First-principles data

Formula & Space group & Case & Method & Remark & Calculated band gap [eV] & experiment \\
\hline
monoclinic BaLa$_{2}$TiO$_{6}$ & C2/m, monoclinic & - & mTASK & - & 4.10 & - \\
Be2Zn2TeSe3 & Pm & -2% biaxial strain in the (100) plane & DFT-PBEsol & - & 1.29 & - \\
rhombohedral PtSSe & R$\bar{3}$m, rhombohedral & shear strain of +5.4% between the [1$\bar{1}$00] and [0001] directions & sX-LDA & doubtful: the gap is so narrow that the bands may be crossed or inverted & 0.11 & - \\
HfGe2 & Cmcm & +2% uniaxial strain along [001] & mTASK & - & 0.00 & unstrained HfGe2 (Cmcm): band gap 0 eV (a metal, no gap) \\